Simulation summary

With DFT-r2SCAN, we obtain for Eu2Ta2O7 (Cmcm) a colour CIELAB (L*) of 41, a colour CIELAB (a*) of 0.00, a colour CIELAB (b*) of 0.00 and a colour CIELAB (C*) of 0.00.
With DFT-r2SCAN, we obtain for TiPt12Sn3 (P4/mmm) a colour CIELAB (L*) of 83, a colour CIELAB (a*) of -2, a colour CIELAB (b*) of 1 and a colour CIELAB (C*) of 2.
With DFT-r2SCAN, we obtain for ordered Ba<sub>0.5</sub>Sr<sub>0.5</sub>GaSi (P-3m1) a colour CIELAB (L*) of 69, a colour CIELAB (a*) of -5, a colour CIELAB (b*) of -2 and a colour CIELAB (C*) of 5.
Calculations on VNi<sub>3</sub>Zn<sub>2</sub> (P4/mmm) with DFT-r2SCAN yield a colour CIELAB (L*) of 82, a colour CIELAB (a*) of 0.00, a colour CIELAB (b*) of 5 and a colour CIELAB (C*) of 5.
Calculations on Y<sub>2</sub>Pt<sub>3</sub>AgAl<sub>4</sub> (P-4m2) with DFT-r2SCAN yield a colour CIELAB (L*) of 82, a colour CIELAB (a*) of 1, a colour CIELAB (b*) of 8 and a colour CIELAB (C*) of 8.
With DFT-r2SCAN, we obtain for Y<sub>3</sub>Ni<sub>6</sub>Zn<sub>5</sub> (Immm) a colour CIELAB (L*) of 81, a colour CIELAB (a*) of -1, a colour CIELAB (b*) of 4 and a colour CIELAB (C*) of 4.
Calculations on Ca<sub>4</sub>Mg<sub>3</sub>Ga (P4/mmm) with DFT-r2SCAN yield a colour CIELAB (L*) of 82, a colour CIELAB (a*) of 0.00, a colour CIELAB (b*) of 5 and a colour CIELAB (C*) of 5.
With DFT-r2SCAN, we obtain for ZrSiS (P4/nmm) a colour CIELAB (L*) of 73, a colour CIELAB (a*) of -1, a colour CIELAB (b*) of 2 and a colour CIELAB (C*) of 3.
With DFT-r2SCAN, we obtain for PtCu6Au (P4/mmm) a colour CIELAB (L*) of 84, a colour CIELAB (a*) of 2, a colour CIELAB (b*) of 6 and a colour CIELAB (C*) of 6.
Calculations on Mg<sub>3</sub>Rh<sub>2</sub>In (Cmmm) with DFT-r2SCAN yield a colour CIELAB (L*) of 76, a colour CIELAB (a*) of -1, a colour CIELAB (b*) of 11 and a colour CIELAB (C*) of 11.
Calculations on NbMnPt<sub>2</sub> (P4/mmm) with DFT-r2SCAN yield a colour CIELAB (L*) of 82, a colour CIELAB (a*) of -2, a colour CIELAB (b*) of 2 and a colour CIELAB (C*) of 3.
With DFT-r2SCAN, we obtain for La<sub>2</sub>Ni<sub>3</sub>ZnGa<sub>4</sub> (P-4m2) a colour CIELAB (L*) of 78, a colour CIELAB (a*) of 5, a colour CIELAB (b*) of 6 and a colour CIELAB (C*) of 8.